DFT results

| Crystal | Symmetry | System | Method | Remark | Result |
|---|---|---|---|---|---|
| Hg$_{4}$SSe$_{3}$ | Cm, monoclinic | - | r2SCAN | - | mean atomic volume 28.7 Å³ per atom |
| strontium europium gold phosphide SrEuAu$_{2}$P$_{2}$ | Imm2, orthorhombic | - | PBEsol | - | net magnetic moment μ 1.17 μB per atom |
| MgZr2Sn | P4/mmm | - | HSE12s | - | calculated E$_{gap}$ 0.00 eV |
| LiZn2GaS4 | I-42m | at 5 GPa | r2SCAN | - | lattice parameter a 5.325 Å; cell parameter along the c axis 10.37 Å; density ρ 3.792 g/cm³; average nearest-neighbor distance 2.268 Å; shortest S–neighbor distance in the first coordination shell 2.250 Å; longest S bond length in the first coordination shell 2.308 Å |
| CClO$_{2}$Pb | C2/m, monoclinic | +2% biaxial strain in the (010) plane | PBEsol | - | lowest optical-branch frequency at the BZ center (negative for an imaginary mode) 34.48 cm⁻¹; mean high-frequency relative permittivity 4.580; isotropically averaged refractive index n(λ → ∞) 2.140 |
| Li$_{2}$SSe$_{2}$Si | Imm2, orthorhombic | on the lattice of Li2GeSSe2 | r2SCAN | without LO-TO splitting | highest phonon wavenumber at q = 0 (without LO–TO splitting) 487 cm⁻¹ |
| I$_{2}$Sn$_{3}$Te$_{2}$ | C2/m, monoclinic | - | r²SCAN+rVV10 | - | E$_{f}$ -0.48 eV per atom |
| Co-Fe-Ru compound Co$_{4}$FeRu$_{3}$ | Im-3m, cubic | - | HSE06 | - | electronic DOS in a window of about ±0.2 eV centered on the Fermi energy 0.359 states/eV per atom; spin polarisation of the electronic states near the Fermi level -66.64 %; maximum spin magnetic moment on a single atom 3.485 Bohr magnetons |
| Ir-Co-Cu-Al compound IrCoCuAl | F-43m, cubic | - | HSE06 | without LO-TO splitting | highest phonon wavenumber at q = 0 (without LO–TO splitting) 312 cm⁻¹ |
| Nb-Pd compound Nb$_{8}$Pd | I4/mmm, tetragonal | - | r2SCAN | - | lattice parameter a 9.736 Å; cell parameter along the c axis 3.356 Å; density ρ 8.870 g/cm³; average nearest-neighbor distance 2.830 Å |
| AlBaGaSe$_{6}$Si | P1, triclinic | - | evGW0@r²SCAN | - | calculated E$_{gap}$ 3.69 eV |
| zinc aluminum silicide ZnAl$_{4}$Si | I4$_{1}$/amd, tetragonal | - | SevenNet-0 (machine-learned potential) | - | lowest optical-branch frequency at the BZ center (negative for an imaginary mode) 79.86 cm⁻¹ |